formula; case; theory; remark; lower limit of log10 of the uptake rate on W(110) over that on Si3N4 (150 °C); lower limit of log10 of the uptake rate on W(110) over that on Si3N4 (250 °C); lower limit of log10 of the uptake rate on W(110) over that on Si3N4 (350 °C); upper limit of log10 of the uptake rate on W(110) over that on Si3N4 (150 °C); upper limit of log10 of the uptake rate on W(110) over that on Si3N4 (250 °C); upper limit of log10 of the uptake rate on W(110) over that on Si3N4 (350 °C)
clean W(110) vs. a-Si3N4, σ(NH2) = 4.3 nm⁻², σ(NH) = 4.3 nm⁻²; "initial uptake of HfCl4 after the inhibitor diethyl disulfide (100 Pa; a full layer wherever it stays), precursor at 10 Pa"; transition-state theory on optB88-vdW//r²SCAN+rVV10 (no better than guessing on published processes); "r2SCAN+rVV10 missed its lab check on sticking probabilities; first steps on ideal surfaces, not a film's selectivity; one patch of a glass that a learned potential made; the limits are for a further step that takes 1 s or no time; the slab has a lower form; this approach missed its lab check on selectivity; uptake on Si3N4 may be too high; uptake on W(110) is rough"; -13.7; -14.5; -15.1; -3.5; -3.7; -3.8